Simulation summary

When MnAmO3 (Pnma, no. 62) is calculated with r2SCAN+U, the mean Bader charge (Mn) is 1.79 e, the mean Bader charge (Am) is 2.10 e and the mean Bader charge (O) is -1.30 e.
When Hg3SeS2 (Cmc21, no. 36) is calculated with r2SCAN+rVV10, the shear modulus is 12.8 GPa, the Young's modulus is 35.9 GPa, the Poisson ratio is 0.40, the density is 7.72 g/cm³, the hydrostatic bulk modulus is 58.3 GPa and the universal anisotropy index is 0.34.
We ran r2SCAN meta-GGA on Nb2NiIr5 (Amm2, no. 38) and found that its permittivity at 633 nm (ε1) is 17 and its permittivity at 633 nm (ε2) is 32.
When La6Sb3P2Se (C2/m, no. 12) is calculated with r2SCAN+rVV10, the states at the Fermi level per eV per atom of its element (La 5d) is 0.33, the states at the Fermi level per eV per atom of its element (La 4f) is 0.042, the states at the Fermi level per eV per atom of its element (Sb 5s) is 0.001, the states at the Fermi level per eV per atom of its element (Sb 5p) is 0.073, the states at the Fermi level per eV per atom of its element (P 3p) is 0.050 and the states at the Fermi level per eV per atom of its element (Se 4p) is 0.034.
We ran r2SCAN meta-GGA on La5MgCu4 (P4/mmm, no. 123) and found that its formation energy is -0.1 eV/atom.
We ran r2SCAN meta-GGA on Y3Al3Sn2 (Cmcm, no. 63) and found that its nearest neighbours (Al–Al) is 2.65 Å, its nearest neighbours (Al–Sn) is 2.80 Å and its nearest neighbours (Y–Al) is 3.03 Å.
We ran r2SCAN meta-GGA on Ca2IrPd3Sn4 (P-4m2, no. 115) and found that its states at the Fermi level per eV per atom of its element (Ca 3d) is 0.31, its states at the Fermi level per eV per atom of its element (Ir 5d) is 0.70, its states at the Fermi level per eV per atom of its element (Pd 4d) is 0.23, its states at the Fermi level per eV per atom of its element (Sn 5s) is 0.046 and its states at the Fermi level per eV per atom of its element (Sn 5p) is 0.40.
When La3ZnAlSe7 (P63) is calculated with r2SCAN+rVV10, the elastic constant (C11) is 97.2 GPa, the elastic constant (C12) is 28.3 GPa, the elastic constant (C13) is 43.8 GPa, the elastic constant (C33) is 61.4 GPa and the elastic constant (C44) is 28.4 GPa.
We ran r2SCAN+U on MgFe2NbO6 (P1, no. 1) and found that its mean Bader basin volume (Mg) is 4.8 Å³, its mean Bader basin volume (Fe) is 8.7 Å³, its mean Bader basin volume (Nb) is 9.0 Å³ and its mean Bader basin volume (O) is 12.8 Å³.
When the 121Sb Mössbauer spectrum of ScNiSb (P63/mmc, no. 194) is calculated with r2SCAN meta-GGA, the isomer shift against InSb (Sb) is 2.20 mm/s, the quadrupole coupling (Sb) is -2.21 mm/s, the field gradient Vzz (Sb) is 5.04 ×10²¹ V/m² and the field gradient's asymmetry (Sb) is 0.00.
When LiNiPa2S5 (Cmc21, no. 36) is calculated with HSE06 hybrid DFT, the calculated least direct gap is 0.58 eV.
When Li3Sm2DyS6 (C2/m, no. 12) is calculated with r2SCAN meta-GGA, the electron effective mass is 0.47 m_e.
We ran r2SCAN meta-GGA on Hf2Fe2Al (Cmmm) and found that its nearest neighbours (Fe–Fe) is 2.32 Å, its nearest neighbours (Hf–Fe) is 2.64 Å and its nearest neighbours (Fe–Al) is 2.66 Å.
When Li2PbP2O7 (R32, no. 155) is calculated with r2SCAN meta-GGA, the electron mass (in the ab plane) is 2.2 m_e and the electron mass (along c) is 1.0 m_e.
We ran r2SCAN meta-GGA on Zr2Be17 (R-3m, no. 166) and found that its formation energy is -0.3 eV/atom.
When Ba2Rh6SnAs (R-3) is calculated with r2SCAN meta-GGA (remark: metallic, and in good metals electrons carry most of the heat), the bulk over shear modulus is 3.58, the longitudinal sound speed is 4.25 km/s, the transverse sound speed is 1.92 km/s, the mean sound speed is 2.16 km/s, the Debye temperature is 233 K and the minimum lattice thermal conductivity is 0.59 W/(m K).
We ran HSE06 hybrid DFT on BaIr2O6 (R3, no. 146) and found that its sizes of the largest moments within atomic spheres (Ir) is 0.77 μB and its sizes of the largest moments within atomic spheres (O) is 0.20 μB.
We ran r2SCAN meta-GGA on La2Rh2Al (Immm) and found that its field gradient Vzz (Al) is 3.06 ×10²¹ V/m², its field gradient's asymmetry (Al) is 0.50, its quadrupole coupling size (Al) is 10.8 MHz and its highest NQR line (Al) is 3.11 MHz.
We ran r2SCAN meta-GGA on Mg3Cu5 (Cmmm) and found that its interband ε2 (3 eV) is 6.6 and its interband ε2 (5 eV) is 3.7.
When LaCo2Al5 (Immm, no. 71) is calculated with r2SCAN meta-GGA, the field gradient Vzz (La) is 13.7 ×10²¹ V/m², the field gradient's asymmetry (La) is 0.14, the quadrupole coupling size (La) is 68.1 MHz, the highest NQR line (La) is 14.6 MHz, the field gradient Vzz (Co) is -1.15 ×10²¹ V/m² and the field gradient's asymmetry (Co) is 0.41.
We ran r2SCAN shifted to the HSE06 gap with spin–orbit coupling on BiNpO4(OH)2 (P-1) and found that its refractive index at long wavelengths is 2.26, its electronic permittivity is 5.12, its refractive index at 589 nm is 2.47, its birefringence at long wavelengths is 0.377, its birefringence at 589 nm is 0.547 and its onset of direct absorption at 1 per μm is 2.36 eV.
We ran r2SCAN meta-GGA on KNa2ThF8 (I-4m2, no. 119) and found that its volume is 15 Å³/atom.
When SrO2 (C2/c) is calculated with r2SCAN meta-GGA, the electron density of states mass is 1.6 m_e, the effective density of conduction states at 300 K is 5e+19 per cm³, the distance to the next conduction band is 0.28 eV, the hole mass is 3.3 m_e, the hole density of states mass is 10 m_e and the effective density of valence states at 300 K is 8.2e+20 per cm³.
When NaLi2TiF8 (P2/m, no. 10) is calculated with r2SCAN meta-GGA, the effective density of valence states at 300 K is 9.2e+20 per cm³, the distance to the next valence band of its spin is 0.16 eV and the distance to the valence top of the other spin is 0.16 eV.
When ordered Mg2In1.5Ga1.5 (I-43d, no. 220) is calculated with r2SCAN meta-GGA, the permittivity at 633 nm (ε1) is -37 and the permittivity at 633 nm (ε2) is 33.
We ran r2SCAN meta-GGA on α-ZrW2O8 and found that its distance to the next valence band is 0.00 eV.
When K2AgAcF8 (P-1) is calculated with HSE06 hybrid DFT, the calculated least direct gap is 2.96 eV, the calculated band gap with spin-orbit coupling is 2.85 eV and the calculated least direct gap with spin-orbit coupling is 2.87 eV.
When Ti2Ni2InSb (I-42d, no. 122) is calculated with r2SCAN meta-GGA, the calculated least direct gap with spin-orbit coupling is 0.53 eV.
When CaB3O4(OH)3 (P21/c) is calculated with r2SCAN meta-GGA, the bulk modulus is 70 GPa.
We ran r2SCAN meta-GGA on Sc4CO (Imma, no. 74) and found that its plasma frequency is 2.83 eV, its rms Fermi velocity is 2.72 ×10⁵ m/s, its resistivity times mean free path is 17.3 ×10⁻¹⁶ Ω m², its lowest plasma frequency is 2.72 eV, its highest plasma frequency is 2.94 eV and its resistivity times mean free path along best axis is 16.1 ×10⁻¹⁶ Ω m².
We ran r2SCAN+rVV10 on C4H8Cl4NOP (P21/c, no. 14) and found that its energy above hull is 156 meV/atom, its cohesive energy is 3.95 eV/atom and its density is 1.86 g/cm³.
We ran r2SCAN+rVV10 on RbYBeTe3 (Cmcm) and found that its field gradient Vzz (Rb) is -1.07 ×10²¹ V/m², its field gradient's asymmetry (Rb) is 0.18, its quadrupole coupling size (Rb) is 3.47 MHz, its highest NQR line (Rb) is 1.74 MHz, its field gradient Vzz (Y) is 3.00 ×10²¹ V/m² and its field gradient's asymmetry (Y) is 0.44.